Computed values

Calculations on Pd4CoIr7 [C2, No. 5] with HSE06 yield a net magnetic moment μ of 0.25 μ_B/atom.
Calculations on MnAu2Ag6 [P-1, No. 2] (+2% uniaxial deformation along [100], cell otherwise fixed) with r²SCAN yield a net magnetic moment μ of 0.49 μ_B/atom.
Calculations on ScTi2NbO7 [Cmcm, No. 63] (at the lattice parameters of Lu2ScNbO7) with PBEsol yield a net magnetic moment μ of 0.18 μ_B/atom.
With r²SCAN, we obtain for tetragonal Mn3Ga (at a pressure of 4 GPa) a net magnetic moment μ of 1.50 μ_B/atom. When Mn3Ga (tetragonal D0_22, I4/mmm) at ambient pressure is measured, the saturation moment per atom is 0.25 μB (approximate value).
Calculations on Ti3Si [Fm-3m, No. 225] with revTPSS yield a net magnetic moment μ of 0.40 μ_B/atom.
With LDA, we obtain for MnRh2S4 [Fd-3m, No. 227] a net magnetic moment μ of 0.00 μ_B/atom.
Calculations on VSe [P63/mmc] (+1.6% uniaxial strain along [1-100]) with r²SCAN (remark: not the ground state) yield a net magnetic moment μ of 1.50 μ_B/atom.
Calculations on PuPt3 [P4/mmm, No. 123] with PBEsol+SOC (remark: not the ground state) yield a net magnetic moment μ of 0.00 μ_B/atom.
Calculations on Cr2OSBr2 [Pmmn, No. 59] (at a pressure of 0.5 GPa) with PBE0 yield a net magnetic moment μ of 1.00 μ_B/atom.
With rev-vdW-DF2, we obtain for ZrVSe4 [P2/m] a net magnetic moment μ of 0.18 μ_B/atom.
Calculations on double perovskite strontium nickel tungstate [I4/m, No. 87] with r²SCAN yield a net magnetic moment μ of 0.20 μ_B/atom.
Calculations on CoNi3Cu2 [P3m1] (-1.2% uniaxial strain along [11-20]) with mBEEF yield a net magnetic moment μ of 0.62 μ_B/atom.
Calculations on CsCl-type cobalt monosilicide [Pm-3m, No. 221] (under uniaxial strain of +1% in the [111] direction) with PBEsol+SOC yield a net magnetic moment μ of 0.24 μ_B/atom.
With r2SCAN+D3(BJ), we obtain for VPt2SSe5 [Cm, No. 8] a net magnetic moment μ of 0.11 μ_B/atom.
Calculations on C14H20MnN2S10 [P-1] with HSE06+D3(BJ) yield a net magnetic moment μ of 0.11 μ_B/atom.
With DD-r2SCANH, we obtain for KMnSb [P4/nmm, No. 129] a net magnetic moment μ of 0.00 μ_B/atom.
Calculations on Zn3Mn3Se2Te4 [P3m1, No. 156] with r²SCAN yield a net magnetic moment μ of 1.25 μ_B/atom.
With PBEsol, we obtain for Fe7Al [I4/mmm, No. 139] (+3.6% (001) biaxial strain, out-of-plane dimension fixed) a net magnetic moment μ of 2.01 μ_B/atom.
With r²SCAN, we obtain for SbNiCl6 [R-3, No. 148] (at a pressure of 3 GPa) a net magnetic moment μ of 0.13 μ_B/atom.
With AM05, we obtain for ZnCuAl4O8 [F-43m, No. 216] (at a pressure of 8 GPa) a net magnetic moment μ of 0.07 μ_B/atom.
Calculations on MnHg3Se4 [P-43m, No. 215] (+1% equibiaxial strain in (111)) with r2SCAN+rVV10 yield a net magnetic moment μ of 0.62 μ_B/atom.
With r2SCAN+rVV10, we obtain for Co2InAg3Au4 [Amm2] (remark: not the ground state) a net magnetic moment μ of 0.42 μ_B/atom.
Calculations on BaNiS2O8 [R-3] with LAK yield a net magnetic moment μ of 0.17 μ_B/atom.
Calculations on LaMnAl6 [P4/mmm, No. 123] (at the lattice parameters of SrMnAl6) with PBEsol yield a net magnetic moment μ of 0.31 μ_B/atom.